DFT results

We ran GGA-PBEsol on Cu2GaAlO2Se2 (space group C2) and found that its ΔEf is -1.0 eV per atom.
We ran LDA on Cd4AsSe2I (space group Aem2) (remark: doubtful: it includes the strain energy of another functional's geometry) and found that its ΔEf is -0.4 eV per atom.
When MnCoNi14 intermetallic (space group Amm2) is calculated with optPBE-vdW (remark: doubtful: it includes the strain energy of another functional's geometry), the ΔEf is 0.0 eV per atom.
When Ca2ZrO2Se2 (space group I4/mmm) is calculated with SevenNet-0 (machine-learned potential), the ΔEf is -2.4 eV per atom.
We ran LDA on C3F3BrN2S3 (space group P21/m) (remark: doubtful: it includes the strain energy of another functional's geometry) and found that its ΔEf is -0.5 eV per atom.
We ran BEEF-vdW on LaPt2Ni intermetallic (space group P4/mmm) and found that its ΔEf is -0.7 eV per atom.
We ran rev-vdW-DF2 on Sc2Rh4ZnAl intermetallic (space group R-3m) (remark: doubtful: it includes the strain energy of another functional's geometry) and found that its ΔEf is -0.9 eV per atom.
When Ti2SiN (space group R-3m) is calculated with rev-vdW-DF2 (remark: doubtful: it includes the strain energy of another functional's geometry), the ΔEf is -1.2 eV per atom.
When Nb2SbO7F (space group Cmmm) is calculated with LDA (remark: doubtful: it includes the strain energy of another functional's geometry), the ΔEf is -2.6 eV per atom.
We ran MACE-MPA-0 (machine-learned potential) on the nickel palladium silicide NiPdSi2 (space group P4mm) and found that its ΔEf is -0.4 eV per atom.
We ran MS2 on the barium strontium iridium sulfide Ba2SrIrS6 (space group Fm-3m) (remark: doubtful: it includes the strain energy of another functional's geometry) and found that its ΔEf is -1.1 eV per atom.
We ran optB86b-vdW on ordered GeS1.5Se0.5 (space group Cm) (remark: doubtful: it includes the strain energy of another functional's geometry) and found that its ΔEf is -0.3 eV per atom.